1. Ca2Si3Zn6 (space group P-62m, #189): r²SCAN G 49.0 GPa, Young's modulus E 120 GPa, Poisson's ratio 0.23, mass density 4.68 g/cm^3, K 72.7 GPa, universal anisotropy index A^U 0.28